First-principles data

When In (I4/mmm) is measured, the C44 is 6.55 GPa (single crystal, 293 K). Within r2SCAN+SOC, In (I4/mmm) is found to have an elastic stiffness coefficient c44 of 8.93 GPa.
Within PBE, Sr2TiNbO6 (P4/mmm) is found to have a unit cell dimension a of 4.005 Å, a c of 8.016 Å, a mass per unit volume of 5.322 g/cm3 and an average nearest-neighbor distance of 2.148 Å.